Q: What does r2SCAN+rVV10 give for CaThBr6 (Pmma)?
A: The atomic volume is 29.0 A^3/atom.

Q: What does EAM (force field) give for PtCu5 (C2/m) (remark: doubtful: it relaxed to a cell whose proportions differ from the given one's by over 8%)?
A: The atomic volume is 11.8 A^3/atom.

Q: What does SevenNet-0 (machine-learned potential) give for cubic scandium nickel antimonide ScNi₂Sb (Fm3̄m, No. 225)?
A: The atomic volume is 15.1 A^3/atom.

Task: estimate the r2SCAN result for hexagonal TaTiPtAl₃ intermetallic (P6₃mc, No. 186).
Answer: atomic volume 15.4 A^3/atom

Task: estimate the HSE06 result for rhombohedral CdInPS (R3m, No. 160).
Answer: atomic volume 25.6 A^3/atom

Q: What does PET-OMat-S (machine-learned potential) give for tetragonal Lu₂Cu₂In intermetallic (P4/mbm, No. 127)?
A: The atomic volume is 20.0 A^3/atom.

Q: What does PBEsol give for monoclinic SrCaAuZn₃ intermetallic (Cm, No. 8)?
A: The atomic volume is 21.4 A^3/atom.

Task: estimate the SevenNet-0 (machine-learned potential) result for tetragonal calcium tin oxide Ca₄SnO₅ (I4, No. 79).
Answer: atomic volume 14.7 A^3/atom

Task: estimate the r2SCAN result for rhombohedral cadmium indium oxide Cd₂In₂O₅ (R3m, No. 160).
Answer: atomic volume 14.7 A^3/atom

Q: What does PBEsol give for tetragonal Zr₃In₂Al intermetallic (P4/mmm, No. 123)?
A: The atomic volume is 20.4 A^3/atom.

Task: estimate the PBEsol result for monoclinic Mg₆Pt₅Ag intermetallic (P2/m, No. 10).
Answer: atomic volume 15.7 A^3/atom

Task: estimate the r2SCAN+rVV10 result for monoclinic Sc₄Se₃STe₂ (Cm, No. 8).
Answer: atomic volume 25.1 A^3/atom

Task: estimate the r2SCAN result for monoclinic hafnium molybdenum nitride Hf₃MoN₄ (C2/m, No. 12).
Answer: atomic volume 11.2 A^3/atom

Task: estimate the r2SCAN result for MoRuIrO6 (P3m1).
Answer: atomic volume 9.7 A^3/atom

Q: What does PBEsol give for tetragonal Ta₄Nb₅ intermetallic (I4/mmm, No. 139)?
A: The atomic volume is 17.6 A^3/atom.

Q: What does PET-OMAD-S+D3(BJ) (machine-learned potential) give for triclinic Al₂SnI₂Br₄ (P1, No. 1)?
A: The atomic volume is 31.7 A^3/atom.